{"compound": "reaction Ru(cymene)(chd)* → Ru(cyclo[C(C(CH3)2)CHCHC(CH3)CHCH])(chd)* + H* on Ru(0001) precovered with 5.7 NH per nm²", "system": "1.59 nm² cell, chd: 1,3-cyclohexadiene, cymene: p-cymene", "method": "RPBE//rev-vdW-DF2", "remark": "the barrier may be too high, as the path starts above the reactants' lowest state; it binds differently on the clean surface", "energy of the transition state less that on the clean surface, both relative to the gas [eV]": 1.42}
{"compound": "the reaction Mo(PhEt)2* + O* → Mo(cyclo[C(CHCH3)CHCHCHCHCH])(PhEt)* + OH* on Mo(110) precovered with 9.1 O per nm²", "system": "1.75 nm² cell, PhEt: ethylbenzene", "method": "optB88-vdW//rev-vdW-DF2", "remark": "the same calculation in rev-vdW-DF2 missed its lab check on clean surfaces' barriers; it binds differently on the clean surface; the clean surface's cell may differ in width", "energy of the transition state less that on the clean surface, both relative to the gas [eV]": 1.57}
{"compound": "C2H2* → 2 CH* step on Rh(111) bearing an adlayer of 3.0 CHC/nm²", "system": "simulation cell of 1.01 nm² in the surface plane", "method": "rev-vdW-DF2", "remark": "this method missed its lab check on clean surfaces' barriers; the clean surface's value is doubtful", "energy of the transition state less that on the clean surface, both relative to the gas [eV]": 0.39}